Calculated properties

With r2SCAN + one-dimensional multiphonon theory with HSE06 coupling, we obtain for a nearest-neighbor $\mathrm{Hf_{Al}}$–$\mathrm{H_{i}}$ pair in α-Al$_{2}$O$_{3}$ (net spin 0 μB at charge +2 and 1 μB at charge +1, in a metastable form at charge +1) (remark: one charge is never the lowest (negative U); the pair isn't bound at some charges; from an extrapolated curve; such values missed their lab check badly, and real capture can be far faster) a direct multiphonon capture cross-section at 300 K (electron capture at charge +2) of 7e-14 cm².
With DD-r2SCAN + one-dimensional multiphonon theory with HSE06 coupling, we obtain for $\mathrm{Ta_{i}}$ in GaN (net spin 0 μB at charge +5 and 1 μB at charge +4) (remark: the same atoms are lower as another defect; an unsure charge correction; other routes probably dominate; the repulsion is overstated; such values missed their lab check badly, and real capture can be far faster) a direct multiphonon capture cross-section at 300 K (hole capture at charge +4) of 7.5e-24 cm².